Simulation summary

| Compound | System | Functional | Remark | Result |
|---|---|---|---|---|
| thermal ALD of Mo on Mo(110) from Mo((CH3)3CN)2(N(CH3)2)2, then AlH3(N(CH3)3) | doses: 10 Pa for 2 s then 100 Pa for 10 s, with 5 s purges | a mean-field microkinetic model on optB88-vdW//rev-vdW-DF2 (worse than guessing on published processes) | this model missed its lab check; the model has no sink for the precursor's carbon, so any that stays limits growth; the cycles deposit an excess of the co-reactant's metal, with solid AlN favoured; the co-reactant alone keeps depositing its own metal | net growth per cycle (GPC) of Mo at 100 °C 0.00 atoms/nm²; net growth per cycle (GPC) of Mo at 200 °C 0.00 atoms/nm²; net growth per cycle (GPC) of Mo at 300 °C 0.00 atoms/nm²; net growth per cycle (GPC) of Mo at 400 °C 0.00 atoms/nm² |
| Mo3Si-on-Mo3Si(110) thermal ALD (Si-terminated starting surface, Mo(PF3)6 pulse then SiH2I2 pulse) | doses: 10 Pa for 2 s then 100 Pa for 10 s, with 5 s purges | a mean-field microkinetic model on RPBE//rev-vdW-DF2 (worse than guessing on published processes) | this model missed its lab check; no growth of Mo3Si; that may be false, as this functional puts deposition too far uphill | net growth per cycle (GPC) of Mo at 400 °C 0.00 atoms/nm²; net growth per cycle (GPC) of Si at 400 °C 0.00 atoms/nm² |
| thermal ALD of MoSi2 on Si-terminated hexagonal MoSi2(10-11) from MoF6, then Si2H6 | doses: 10 Pa for 2 s then 100 Pa for 10 s, with 5 s purges | a mean-field microkinetic model on RPBE//rev-vdW-DF2 (worse than guessing on published processes) | this model missed its lab check; some by-products' volatility is assumed; saturation is unsure, as dense layers rebuild the surface; self-limited growth, off the film's composition | net growth per cycle (GPC) of Mo at 400 °C 0.17 atoms/nm²; net growth per cycle (GPC) of Si at 400 °C 0.00 atoms/nm² |